Calculated properties

- FeSi2 in P4/mmm, +2% uniaxial strain along [001]: DFT-PBEsol lowest optical phonon at the zone centre (negative if imaginary) 225.4 cm⁻¹
- Ru3Ti in Pm-3m: DFT-HSE06 lowest optical phonon at the zone centre (negative if imaginary) 107.8 cm⁻¹
- AgAuN4Te2 in P-1, +1.5% uniaxial strain along [010]: optB88-vdW lowest optical phonon at the zone centre (negative if imaginary) 17.69 cm⁻¹
- Na2O3Pd in C2/m: SevenNet-0 (machine-learned potential) lowest optical phonon at the zone centre (negative if imaginary) 124.0 cm⁻¹
- CsRb3S2 in P-4m2: DFT-PBEsol lowest optical phonon at the zone centre (negative if imaginary) 44.09 cm⁻¹, mean electronic relative permittivity 3.369, mean lattice thermal conductivity at 300 K 1.367 W/(m K), lattice thermal conductivity across the c axis at 300 K 1.412 W/(m K), lattice thermal conductivity along the c axis at 300 K 1.278 W/(m K), mean lattice thermal conductivity at 300 K with a single isotope of each element 1.370 W/(m K)
- CaCo2SbSi in I4mm, +2.4% biaxial strain in the (001) plane: DFT-HSE06 lowest optical phonon at the zone centre (negative if imaginary) 162.8 cm⁻¹
- BiCoS in Pmn2_1: DFT-r2SCAN lowest optical phonon at the zone centre (negative if imaginary) 86.52 cm⁻¹
- Ag2CdGeS2Se2 in P1: DFT-r2SCAN lowest optical phonon at the zone centre (negative if imaginary) 22.51 cm⁻¹